DFT results

1. ZrSrP2 in R-3m, #166, (0001) slab, outermost layer half a plane of Sr, subsurface P: r²SCAN specific surface energy 1.4 J/m²
2. SnMgCu2Te4 in P-42m, #111, (100) slab, outermost layer half a plane of CuSn, subsurface 2 Te: r2SCAN+rVV10 specific surface energy 0.6 J/m²
3. NiMg5O6 in C2/m, #12, (111) slab, outermost layer Mg2O2, subsurface MgNiO2: r2SCAN+U specific surface energy 1.8 J/m²
4. RbMnF4·H2O in C2/c, #15, (10-1) slab, outermost layer H, subsurface HO: r2SCAN+U specific surface energy 0.2 J/m²